Computed values

1. CaRhSn2 (Cmcm): r²SCAN E_f -0.70 eV per atom
2. Mg₂GeSiN₄ (No. 7): HSE06 calculated energy band gap 4.89 eV
3. Y₂PbO₂ (No. 139): r²SCAN density ρ 6.71 g/cm3, energy relative to competing phases -27 meV/atom, crystal binding energy relative to isolated atoms 6.15 eV per atom, Fermi-level density of states 0.24 per eV per atom
4. TaAuO₃ (No. 12): r²SCAN+rVV10 E_f -2.12 eV per atom
5. Zr3GaC2 (P63/mmc): r²SCAN bulk modulus K 155 GPa
6. CaFe2O4 (Pnma), (001) surface: r²SCAN+U+rVV10 surface energy σ 1.60 J/m^2
7. CuLiO (No. 139): r²SCAN bulk modulus K 80 GPa
8. Nb₂MnBa₃O₉ (No. 164): r²SCAN density ρ 6.29 g/cm3, energy relative to competing phases -46 meV/atom, crystal binding energy relative to isolated atoms 6.26 eV per atom [measured: density = 6.337 g/cm³ (perovskite, theoretical density from lattice constants)]
9. Ga₃IrN₂₀O₅₆ (No. 1): r²SCAN+rVV10 V/N 12.1 Å^3/atom
10. Zr6ZnTe2 (P-62m): r²SCAN surface energy of the most stable facet and termination 0.70 J/m^2, work function of the most stable termination of the lowest-energy surface 4.83 eV
11. InHg₃I₄(100) surface (No. 63): r²SCAN+rVV10 vacuum work function 4.99 eV
12. K2NiF4-type VSr₂O₄: r²SCAN+U density ρ 5.16 g/cm3, energy relative to competing phases -10 meV/atom
13. CuRh₄Sc₃ (No. 123): r²SCAN bulk modulus K 158 GPa
14. In₄Ba₉ (No. 87): r²SCAN+rVV10 modulus of rigidity (G) 7 GPa, Young's modulus 18 GPa
15. Mo₃W₂Si₃(301) surface (No. 72): r²SCAN surface energy σ 2.68 J/m^2
16. ZrSi2O6 (C2/c): r²SCAN E_f -3.23 eV per atom